SrCaCdP$_{2}$ (Cmc2$_{1}$) was studied in r²SCAN, where its reciprocal of the direction-averaged inverse hole effective mass equals 0.377 mₑ, its Hill-averaged shear modulus G$_{H}$ equals 33.21 GPa, its Hill-averaged Young's modulus equals 81.60 GPa, its Poisson's ratio (Hill) equals 0.229, its longitudinal wave velocity of the polycrystalline aggregate equals 4.857 km/s and its polycrystalline transverse sound velocity equals 2.882 km/s. Within SCAN+rVV10, TeSe$_{2}$ (C2) (remark: doubtful: it relaxed to a cell whose proportions differ from the given one's by over 8%) is found to have a reciprocal of the direction-averaged inverse hole effective mass of 0.241 mₑ. Within r²SCAN, SrAgAuSiTe$_{3}$Se (P1) is found to have a reciprocal of the direction-averaged inverse hole effective mass of 0.315 mₑ, a Hill-averaged shear modulus G$_{H}$ of 7.30 GPa, a Hill-averaged Young's modulus of 19.08 GPa, a Poisson's ratio (Hill) of 0.306, a longitudinal wave velocity of the polycrystalline aggregate of 2.082 km/s and a polycrystalline transverse sound velocity of 1.100 km/s. Within SCAN, BaTaNO$_{2}$ (Imma) is found to have a reciprocal of the direction-averaged inverse hole effective mass of 0.329 mₑ. scandium(III) selenide (Sc$_{2}$Se$_{3}$) (R$\bar{3}$m) was studied in r2SCAN+D3(BJ), where its reciprocal of the direction-averaged inverse hole effective mass equals 0.726 mₑ. Within HLE17, Mg$_{2}$PbS$_{3}$ (P$\bar{3}$m1) is found to have a reciprocal of the direction-averaged inverse hole effective mass of 0.509 mₑ. Within r²SCAN, Ti3FeRu5Si3 (Imm2) (remark: doubtful: the gap is so narrow that the bands may be inverted) is found to have a reciprocal of the direction-averaged inverse hole effective mass of 0.240 mₑ. Within GGA-PBEsol, Na$_{2}$LaSbTeS$_{3}$ (Pm) is found to have a reciprocal of the direction-averaged inverse hole effective mass of 0.614 mₑ, a Hill-averaged shear modulus G$_{H}$ of 20.67 GPa, a Hill-averaged Young's modulus of 52.53 GPa, a highest phonon frequency at q = 0 for the cell used in the calculation of 248.3 1/cm, a Poisson's ratio (Hill) of 0.270 and a longitudinal wave velocity of the polycrystalline aggregate of 3.912 km/s. Within SCAN, a sheet of InSbSe3 (Cmc21) (1 layer) is found to have a reciprocal of the direction-averaged inverse hole effective mass of 0.324 mₑ. Within r²SCAN, K$_{2}$H$_{2}$SeS (P1) (remark: doubtful) is found to have a reciprocal of the direction-averaged inverse hole effective mass of 3.629 mₑ. Within rVV10, ReSTe (P-1) is found to have a reciprocal of the direction-averaged inverse hole effective mass of 0.694 mₑ, a Hill-averaged shear modulus G$_{H}$ of 29.55 GPa, a Hill-averaged Young's modulus of 74.29 GPa and a Poisson's ratio (Hill) of 0.257. A 2D form of CaMgP$_{2}$Se$_{6}$ (R3) (3-layer-thick film) was studied in rVV10, where its reciprocal of the direction-averaged inverse hole effective mass equals 0.802 mₑ. In$_{2}$Al$_{2}$Te$_{5}$S (Cm) was studied in r2SCAN+D3(BJ), where its reciprocal of the direction-averaged inverse hole effective mass equals 0.520 mₑ, its Hill-averaged shear modulus G$_{H}$ equals 13.48 GPa, its Hill-averaged Young's modulus equals 34.53 GPa, its ΔE$_{mix}$ vs. Cmc21 InAlS$_{3}$ and Cmc21 InAlTe$_{3}$ equals 35.80 meV atom⁻¹ and its Poisson's ratio (Hill) equals 0.281. Within HSE06+D3, a sheet of NbSe2Br2 (C2/m) (2 layers) (remark: doubtful) is found to have a reciprocal of the direction-averaged inverse hole effective mass of 2.867 mₑ. zinc indium sulfide (ZnIn$_{2}$S$_{4}$) (P$\bar{4}$2m) was studied in DFT-LDA, where its reciprocal of the direction-averaged inverse hole effective mass equals 0.381 mₑ. TaPtAl (F-43m) was studied in WC, where its reciprocal of the direction-averaged inverse hole effective mass equals 0.195 mₑ.